First-principles data

[HSE12] Ti3Ru2 (space group P4/mmm), (110) surface, 8.6 Å film: work function = 4.4 eV
[HSE06] Ga2NiBa (space group No. 166), (11-20) surface plane, 10.4 Å thin film: work function = 3.0 eV
[HSE06] Ni3Ge (space group I4/mmm), (100) surface, 5.4 Å film: work function = 4.7 eV
[PBEsol] Os2U (space group No. 194), (10-10) surface plane, 4.7 Å thin film: work function = 3.8 eV